Calculated properties

Calculations on Ga4GeN5 in I-4 with r²SCAN+rVV10, from the optical spectrum yield a plasma frequency of the Drude term of 3.89 eV.